Relaxed structures from a DFT study of SiIOC(CH3)(CHC(CH3)(O)) adsorbed on Ni/Si-terminated NiSi(010) (axes b < a < c)

They can include metastable forms and reference structures, such as a clean host or a free molecule. Learned potentials proposed many of the starting structures, and made any amorphous part.

A slab (C5H7INi40O2Si41), relaxed in rev-vdW-DF2 with the first 32 atoms held:
96
Lattice="11.2008 0 0 -5.6004 10.3126 0 0 0 25" pbc="T T F"
Ni 1.742 0.04 6
Ni 7.342 0.04 6
Si -0.473 0.931 6
Si 5.128 0.931 6
Ni 1.058 2.618 6
Ni 6.659 2.618 6
Si 3.273 3.509 6
Si 8.873 3.509 6
Ni 1.742 5.196 6
Ni 7.343 5.196 6
Si -0.473 6.087 6
Si 5.128 6.087 6
Ni 1.058 7.774 6
Ni 6.659 7.774 6
Si -2.328 8.666 6
Si 3.273 8.666 6
Si 2.328 1.647 7.682
Si 7.928 1.647 7.682
Ni -1.058 2.538 7.682
Ni 4.542 2.538 7.682
Si 0.473 4.225 7.682
Si 6.073 4.225 7.682
Ni -1.742 5.117 7.682
Ni 3.858 5.117 7.682
Si -3.273 6.803 7.682
Si 2.328 6.803 7.682
Ni -1.058 7.695 7.682
Ni 4.542 7.695 7.682
Si 0.473 9.382 7.682
Si 6.073 9.382 7.682
Ni -1.742 10.273 7.682
Ni 3.858 10.273 7.682
Ni 7.376 0.037 9.349
Si -0.466 0.931 9.341
Si 5.189 0.943 9.285
Ni 6.67 2.648 9.33
Si 3.254 3.548 9.327
Si -2.374 8.631 9.322
Ni 1.714 0.039 9.377
Ni 1.031 2.636 9.351
Si 8.886 3.53 9.368
Ni 1.739 5.219 9.371
Ni 7.347 5.219 9.42
Si -0.471 6.076 9.365
Si 5.125 6.101 9.357
Ni 1.075 7.779 9.395
Ni 6.643 7.779 9.351
Si 3.283 8.649 9.359
Ni -1.749 10.275 10.84
Ni 4.526 2.533 10.933
Si 7.925 1.633 10.999
Si 2.374 1.684 10.962
Si 0.445 4.202 11.038
Si 6.044 4.191 11.036
Ni -1.057 7.691 10.992
Si 0.425 9.421 10.996
Ni 3.894 10.263 11.025
Ni -1.085 2.498 11.064
Ni -1.707 5.113 11.098
Ni 3.889 5.137 11.059
Si 2.366 6.819 11.087
Si -3.259 6.854 11.1
Ni 4.522 7.7 11.082
Si 6.093 9.305 11.092
Ni 1.862 0.102 12.477
Ni 1.129 2.644 12.54
Ni 1.757 5.199 12.537
Ni 7.352 5.181 12.499
Ni 1.06 7.876 12.541
Ni 7.224 0.135 12.637
Si -0.27 0.897 12.634
Si 5.025 0.864 12.615
Ni 6.568 2.581 12.552
Si 3.245 3.47 12.641
Si 8.778 3.424 12.736
Si -0.326 6.099 12.658
Si 5.247 6.101 12.65
Si -2.26 8.715 12.654
Si 3.184 8.785 12.747
Ni 6.755 7.868 12.81
Si 8.415 1.449 14.026
O 10.076 0.426 14.175
O 4.76 6.372 14.266
C 4.278 9.222 14.343
C 5.645 8.614 14.508
C 5.825 7.231 14.634
H 7.205 5.651 15.15
H -4.848 9.242 15.061
C 6.824 6.601 15.56
C 3.487 8.991 15.626
H 2.474 9.413 15.567
H -3.532 7.272 15.761
H 3.389 7.904 15.765
I 7.91 2.123 16.39
H 6.317 6.366 16.513
H 4.005 9.423 16.496

A slab (C5H7INi40O2Si41), relaxed in rev-vdW-DF2 with the first 32 atoms held:
96
Lattice="11.2008 0 0 -5.6004 10.3126 0 0 0 25" pbc="T T F"
Ni 1.742 0.04 6
Ni 7.342 0.04 6
Si -0.473 0.931 6
Si 5.128 0.931 6
Ni 1.058 2.618 6
Ni 6.659 2.618 6
Si 3.273 3.509 6
Si 8.873 3.509 6
Ni 1.742 5.196 6
Ni 7.343 5.196 6
Si -0.473 6.087 6
Si 5.128 6.087 6
Ni 1.058 7.774 6
Ni 6.659 7.774 6
Si -2.328 8.666 6
Si 3.273 8.666 6
Si 2.328 1.647 7.682
Si 7.928 1.647 7.682
Ni -1.058 2.538 7.682
Ni 4.542 2.538 7.682
Si 0.473 4.225 7.682
Si 6.073 4.225 7.682
Ni -1.742 5.117 7.682
Ni 3.858 5.117 7.682
Si -3.273 6.803 7.682
Si 2.328 6.803 7.682
Ni -1.058 7.695 7.682
Ni 4.542 7.695 7.682
Si 0.473 9.382 7.682
Si 6.073 9.382 7.682
Ni -1.742 10.273 7.682
Ni 3.858 10.273 7.682
Ni 1.747 0.041 9.333
Si 5.166 0.946 9.326
Si -0.456 0.954 9.34
Si 3.268 3.518 9.337
Ni 1.744 5.207 9.338
Si -0.461 6.096 9.342
Ni 6.644 7.781 9.345
Si -2.331 8.663 9.334
Ni 7.359 0.06 9.361
Ni 1.067 2.647 9.378
Ni 6.669 2.641 9.372
Si 8.858 3.521 9.354
Ni 7.326 5.206 9.393
Si 5.127 6.077 9.354
Ni 1.064 7.775 9.375
Si 3.267 8.649 9.357
Si 2.366 1.606 10.998
Ni 4.556 2.519 11.008
Ni -1.078 2.564 11.024
Ni -1.734 5.143 11.007
Ni 3.853 5.089 11.016
Si -3.246 6.851 11.007
Ni -1.085 7.715 11.04
Ni 4.52 7.661 11.046
Si 0.467 9.375 10.996
Si 6.042 9.359 11.004
Ni -1.708 10.263 10.981
Ni 3.86 10.283 10.978
Si 7.948 1.71 11.113
Si 6.031 4.205 11.089
Si 0.448 4.29 11.052
Si 2.328 6.735 11.083
Ni 1.053 2.616 12.45
Ni 1.734 0.049 12.535
Ni 7.354 0.052 12.532
Ni 7.332 5.297 12.469
Ni 1.042 7.822 12.526
Si -0.388 0.894 12.586
Si 5.268 0.923 12.582
Si 3.161 3.424 12.594
Ni 6.679 7.829 12.565
Si 3.207 8.655 12.623
Si 8.896 3.658 12.714
Ni 1.702 5.215 12.736
Si -0.465 6.101 12.673
Si -2.377 8.67 12.709
Ni 6.754 2.707 12.761
Si 5.19 6.103 12.754
O -1.411 3.887 14.132
Si 4.158 4.59 14.303
C -0.687 5.114 14.383
C 0.782 4.726 14.616
H 0.923 3.651 14.794
C 1.846 5.556 14.999
H 0.941 7.539 14.973
H -2.427 6.026 15.262
H 2.697 7.512 15.273
I 6.114 3.289 15.394
O 3.019 4.951 15.494
C -1.381 5.822 15.538
C 1.755 6.979 15.46
H -0.901 6.776 15.791
H -1.377 5.173 16.429
H 1.58 6.981 16.552

A slab (C5H7INi40O2Si41), relaxed in rev-vdW-DF2 with the first 32 atoms held:
96
Lattice="11.2008 0 0 -5.6004 10.3126 0 0 0 25" pbc="T T F"
Ni 1.742 0.04 6
Ni 7.342 0.04 6
Si -0.473 0.931 6
Si 5.128 0.931 6
Ni 1.058 2.618 6
Ni 6.659 2.618 6
Si 3.273 3.509 6
Si 8.873 3.509 6
Ni 1.742 5.196 6
Ni 7.343 5.196 6
Si -0.473 6.087 6
Si 5.128 6.087 6
Ni 1.058 7.774 6
Ni 6.659 7.774 6
Si -2.328 8.666 6
Si 3.273 8.666 6
Si 2.328 1.647 7.682
Si 7.928 1.647 7.682
Ni -1.058 2.538 7.682
Ni 4.542 2.538 7.682
Si 0.473 4.225 7.682
Si 6.073 4.225 7.682
Ni -1.742 5.117 7.682
Ni 3.858 5.117 7.682
Si -3.273 6.803 7.682
Si 2.328 6.803 7.682
Ni -1.058 7.695 7.682
Ni 4.542 7.695 7.682
Si 0.473 9.382 7.682
Si 6.073 9.382 7.682
Ni -1.742 10.273 7.682
Ni 3.858 10.273 7.682
Si 8.812 3.474 9.304
Ni 1.784 5.2 9.349
Si -0.396 6.114 9.269
Ni 1.076 7.809 9.342
Ni 6.631 7.791 9.349
Si -2.324 8.719 9.345
Ni 7.344 0.04 9.412
Ni 1.738 0.062 9.388
Si -0.471 0.91 9.357
Si 5.127 0.939 9.369
Ni 1.079 2.619 9.386
Ni 6.638 2.621 9.359
Si 3.289 3.504 9.361
Ni 7.306 5.206 9.372
Si 5.106 6.1 9.359
Si 3.285 8.662 9.372
Ni -1.735 5.12 10.786
Ni -1.074 2.524 10.943
Si -3.194 6.855 10.934
Ni -1.051 7.693 10.944
Si 7.977 1.641 11.039
Si 0.422 4.271 10.968
Si 2.303 6.777 11.027
Si 6.019 9.346 11.023
Ni 3.929 0.013 11.097
Si 2.376 1.683 11.086
Ni 4.533 2.564 11.077
Si 6.074 4.19 11.068
Ni 3.889 5.099 11.075
Ni 4.488 7.648 11.12
Si 0.465 9.36 11.086
Ni 3.861 10.23 11.087
Ni 7.509 5.254 12.427
Ni 1.741 0.042 12.49
Ni 0.955 2.697 12.483
Ni 6.772 7.824 12.511
Ni 7.32 0.077 12.589
Si -0.373 0.9 12.647
Ni 6.875 2.737 12.598
Si -0.589 5.949 12.623
Si 5.389 6.079 12.598
Ni 0.934 7.693 12.589
Si -2.327 8.658 12.627
Si 9.052 3.595 12.687
Ni 1.648 5.234 12.668
Si 5.257 1.108 12.751
Si 3.11 3.496 12.785
Si 3.117 8.589 12.783
Si 2.748 6.594 14.062
O 4.478 1.463 14.197
O 4.605 5.784 14.169
C 3.902 2.781 14.46
H 2.016 1.854 15.023
C 4.958 3.608 15.139
C 5.239 4.92 15.1
H 6.988 6.132 15.33
C 2.76 2.539 15.458
H 2.263 3.486 15.717
H 5.53 3.032 15.877
C 6.226 5.636 15.956
H 3.165 2.084 16.376
H 5.718 6.42 16.541
I 2.301 6.798 16.51
H 6.726 4.942 16.644

A slab (C5H7INi40O2Si41), relaxed in rev-vdW-DF2 with the first 32 atoms held:
96
Lattice="11.2008 0 0 -5.6004 10.3126 0 0 0 25" pbc="T T F"
Ni 1.742 0.04 6
Ni 7.342 0.04 6
Si -0.473 0.931 6
Si 5.128 0.931 6
Ni 1.058 2.618 6
Ni 6.659 2.618 6
Si 3.273 3.509 6
Si 8.873 3.509 6
Ni 1.742 5.196 6
Ni 7.343 5.196 6
Si -0.473 6.087 6
Si 5.128 6.087 6
Ni 1.058 7.774 6
Ni 6.659 7.774 6
Si -2.328 8.666 6
Si 3.273 8.666 6
Si 2.328 1.647 7.682
Si 7.928 1.647 7.682
Ni -1.058 2.538 7.682
Ni 4.542 2.538 7.682
Si 0.473 4.225 7.682
Si 6.073 4.225 7.682
Ni -1.742 5.117 7.682
Ni 3.858 5.117 7.682
Si -3.273 6.803 7.682
Si 2.328 6.803 7.682
Ni -1.058 7.695 7.682
Ni 4.542 7.695 7.682
Si 0.473 9.382 7.682
Si 6.073 9.382 7.682
Ni -1.742 10.273 7.682
Ni 3.858 10.273 7.682
Si 5.176 0.958 9.294
Ni 6.667 2.651 9.318
Si 3.258 3.549 9.337
Si -2.378 8.631 9.304
Ni 1.71 0.039 9.359
Ni 7.369 0.052 9.38
Si -0.479 0.926 9.363
Ni 1.029 2.631 9.351
Si 8.889 3.524 9.367
Ni 1.741 5.221 9.377
Ni 7.345 5.209 9.405
Si -0.466 6.069 9.36
Si 5.131 6.087 9.36
Ni 1.078 7.775 9.389
Ni 6.641 7.781 9.361
Si 3.274 8.671 9.354
Ni -1.76 10.258 10.83
Si 2.357 1.669 10.963
Si 7.925 1.681 11.009
Ni 4.524 2.541 10.958
Si 0.443 4.197 11.034
Si 6.055 4.185 11.049
Ni -1.065 7.676 10.971
Ni 4.53 7.707 11.026
Si 0.399 9.397 10.973
Ni -1.085 2.498 11.074
Ni -1.715 5.105 11.082
Ni 3.9 5.142 11.073
Si -3.259 6.816 11.073
Si 2.392 6.837 11.1
Si 6.07 9.359 11.086
Ni 3.879 10.271 11.073
Ni 1.879 0.096 12.482
Ni 1.094 2.619 12.532
Ni 1.736 5.208 12.53
Ni 7.341 5.178 12.527
Ni 1.052 7.883 12.522
Ni 7.25 0.132 12.558
Si 5.029 0.836 12.577
Ni 6.556 2.577 12.612
Si 3.198 3.474 12.623
Si -0.348 6.114 12.642
Si -2.336 8.648 12.625
Si -0.309 0.83 12.74
Si 5.234 6.131 12.693
Ni 6.695 7.844 12.695
Si 8.815 3.444 12.754
Si 3.187 8.778 12.799
Si 8.158 1.541 14.121
O 4.569 6.504 14.177
C 5.391 7.746 14.308
C 4.355 8.873 14.36
C 10.376 0.054 14.506
O 9.234 0.744 15.103
H -4.321 10.26 15.094
H 3.707 8.659 15.238
H 6.787 6.559 15.436
C 0.326 0.349 15.468
C 6.259 7.519 15.535
H 0.439 1.44 15.568
I 6.51 2.56 15.742
H -4.196 8.304 15.696
H 5.61 7.455 16.431
H -5.492 10.24 16.462

A slab (C5H7INi40O2Si41), relaxed in rev-vdW-DF2 with the first 32 atoms held:
96
Lattice="11.2008 0 0 -5.6004 10.3126 0 0 0 25" pbc="T T F"
Ni 1.742 0.04 6
Ni 7.342 0.04 6
Si -0.473 0.931 6
Si 5.128 0.931 6
Ni 1.058 2.618 6
Ni 6.659 2.618 6
Si 3.273 3.509 6
Si 8.873 3.509 6
Ni 1.742 5.196 6
Ni 7.343 5.196 6
Si -0.473 6.087 6
Si 5.128 6.087 6
Ni 1.058 7.774 6
Ni 6.659 7.774 6
Si -2.328 8.666 6
Si 3.273 8.666 6
Si 2.328 1.647 7.682
Si 7.928 1.647 7.682
Ni -1.058 2.538 7.682
Ni 4.542 2.538 7.682
Si 0.473 4.225 7.682
Si 6.073 4.225 7.682
Ni -1.742 5.117 7.682
Ni 3.858 5.117 7.682
Si -3.273 6.803 7.682
Si 2.328 6.803 7.682
Ni -1.058 7.695 7.682
Ni 4.542 7.695 7.682
Si 0.473 9.382 7.682
Si 6.073 9.382 7.682
Ni -1.742 10.273 7.682
Ni 3.858 10.273 7.682
Ni 7.371 0.041 9.342
Si 5.193 0.93 9.296
Si 3.208 3.538 9.29
Si 5.123 6.121 9.341
Ni 6.656 7.792 9.345
Si -2.348 8.655 9.331
Si 3.274 8.657 9.35
Ni 1.724 0.04 9.369
Si -0.478 0.929 9.354
Ni 1.014 2.628 9.352
Ni 6.689 2.636 9.374
Si 8.902 3.511 9.382
Ni 1.716 5.216 9.366
Ni 7.366 5.209 9.375
Si -0.48 6.076 9.381
Ni 1.081 7.792 9.407
Ni 4.492 2.549 10.86
Si 5.975 4.283 10.937
Ni -1.722 10.291 10.903
Si 2.351 1.656 10.974
Ni 3.841 5.118 10.999
Si -3.198 6.822 11.015
Ni -1.013 7.716 10.986
Ni 3.88 10.252 11.028
Si 7.918 1.572 11.063
Ni -1.112 2.487 11.122
Si 0.45 4.164 11.069
Ni -1.712 5.086 11.148
Si 2.34 6.788 11.077
Ni 4.517 7.691 11.05
Si 6.065 9.347 11.084
Si 0.482 9.484 11.084
Ni 6.502 2.688 12.37
Ni 1.82 0.078 12.518
Ni 7.254 5.246 12.466
Ni 1.037 7.855 12.542
Si 5.016 0.986 12.645
Ni 1.107 2.579 12.557
Ni 1.773 5.165 12.561
Ni 6.807 7.814 12.635
Si -2.297 8.686 12.601
Si 3.102 8.754 12.625
Si -0.38 0.849 12.734
Si 3.246 3.401 12.652
Si 8.647 3.475 12.657
Si 5.113 6.05 12.733
Si -0.321 6.08 12.657
Ni 7.24 0.208 12.805
O 9.045 2.854 14.226
O 4.099 8.926 14.163
Si 5.399 7.689 14.33
C 9.914 0.123 14.375
C 8.497 0.582 14.624
C 8.176 1.925 14.711
H 6.498 3.254 14.962
H 2.323 10.227 15.282
C 7.033 2.459 15.509
H -5.014 10.206 15.475
C 10.784 0.329 15.604
H -0.29 1.415 15.737
H 6.325 1.669 15.79
H 7.445 2.925 16.422
H 4.717 10.223 16.509
I 5.34 7.042 16.738
